Formula	Space group	Theory	Calculated band gap [eV]
RbAu3Se2	P-3m1	M06-2X	4.8